First-principles data

Ca in solid solution in RuSi [Pm-3m] (chemical potentials bounded by the elemental phases or spontaneous vacancy formation, competing compounds not considered) was studied in PBEsol on r2SCAN geometries (remark: the same calculation in r2SCAN missed its lab check; may not be converged with the cell's size; this route is in doubt), where its equilibrium Ea for Ru-vacancy-assisted diffusion from the ground-state site, Ru-rich equals 7.71 eV, its activation energy for Si-vacancy-mediated diffusion at equilibrium under Ru-rich conditions, referenced to the most stable site equals 2.61 eV, its activation energy for Ru-vacancy-mediated diffusion at equilibrium under Si-rich conditions, referenced to the most stable site equals 4.95 eV and its equilibrium Ea for Si-vacancy-assisted diffusion from the ground-state site, Si-rich equals 3.53 eV.
An arsenic monovacancy paired with silicon replacing aluminum in zinc-blende AlAs (charge-state-specific ground-state geometry) was studied in DFT-HSE06 (remark: not checked against measurements), where its minimum principal component of the elastic dipole tensor, charge state -1, Fermi level at the valence band maximum (positive for expansion) equals -23.5 eV, its elastic dipole tensor, middle principal component, q = -1, EF at VBM, positive if the defect expands the lattice equals -11.6 eV and its maximum eigenvalue of the elastic dipole tensor Pij for q = -1 and EF = E_VBM (positive = expansive) equals -3.1 eV.
Cadmium replacing silicon in beta-Si3N4 (charge -1, spin 1/2, about Cs symmetry, nucleus: Si with 4 N at 1.72 to 1.73 Å, 1.73 Å from the atom with the most spin, the lower in isotropic coupling's size of 2 such) was studied in DFT-HSE06 (remark: the isotropic part lacks core polarization), where its ²⁹Si isotropic hyperfine coupling constant equals 28.0 MHz and its silicon-29 dipolar hyperfine coupling constant (A∥ − A_iso)/2 equals 0.51 MHz.
Within r2SCAN with HSE06 band edges, carbon replacing oxygen in beta-Ga2O3 [C2/m] (at the 4i position with 3 Ga nearest neighbours at 1.87 Å on average) (remark: an unsure finite-size correction; the host's gap may be too narrow) is found to have an ε(+6/+4) − Ev of 1.51 eV and an Ec − ε(+6/+4) of 2.69 eV.
Within DFT-HSE06, an interstitial hydrogen atom paired with a hafnium monovacancy in m-HfO2 (spin state with total moment 0 μB for defect charge +1 and 1 μB for defect charge 0, metastable form of the defect at charge 0) (remark: a lower electronic state was found; the host also self-traps holes; such energies were too low in their lab check) is found to have an E_abs for hole photoemission to the valence band from q = +1 (vertical) of 5.68 eV.
Nb7B4C4 [Immm] (r2SCAN-relaxed structure, a < b < c) was studied in DFT-PBEsol, where its Fermi velocity averaged over the Fermi surface equals 5.62 ×10⁵ m/s.
Within DFT-r2SCAN, an O atom (bonded to 3 In and 1 Zn at 1.93 to 2.31 Å) in amorphous InZnO_x (In/Zn = 2/1) (melt-quench model no. 8, without defects) (remark: such values missed their lab check; a learned potential made the glass) is found to have a ¹⁷O NMR quadrupolar coupling parameter C_Q of -1.58 MHz and a ηQ of 0.52.
the second intermediate in the aqueous cleavage of the Mo-O bond of MoO2(OH)-OMoO2OH (a cluster model of MoO3) by oxalic acid (3 further explicit waters, etchant at 1 mol/L, a path on which the metal first binds the new group; at this point: with the bond whole and a new group other than water on the metal) was studied in B3LYP-D4/C-PCM, where its Mo–O(leaving group) distance equals 1.911 Å.